rhombohedral InCuO2 (R-3m), on the lattice of LaCuO2 | DFT-PBEsol | Fermi velocity averaged over the Fermi surface: 1.778 10⁵ m/s